Q: What does PBEsol give for indium at the Σ9 (221)[1-10] symmetric tilt grain boundary in bcc molybdenum (1 solute atom per 0.89 nm²) (remark: only its sign in r2SCAN was checked against measurements)?
A: The Δ(2γ_int) per solute atom in the Rice-Wang model, solute in the as-cleaved position (negative = embrittling) is -1.02 eV.

Task: estimate the r²SCAN result for P solute atom at the [001] symmetric tilt Σ5 (210) grain boundary in face-centred cubic Cu (1 solute atom per 0.86 nm²) (remark: only its sign was checked against measurements).
Answer: Δ(2γ_int) per solute atom in the Rice-Wang model, solute in the as-cleaved position (negative = embrittling) -0.63 eV and Δ(2γ_int), solute left at its as-cleaved site -0.12 J/m^2

Q: What does r²SCAN give for Zn at the (10-13)[1-210] symmetric tilt grain boundary in hcp Ru (one solute atom per 0.67 nm²) (remark: only its sign was checked against measurements; the host has moments that may be an artifact)?
A: The change in Griffith work of interfacial separation per solute atom (Rice-Wang, negative if embrittling), solute at the energetically preferred site on either fracture surface is -1.03 eV and the areal change in separation energy caused by the solute, for the most favorable site on either fracture surface is -0.25 J/m^2.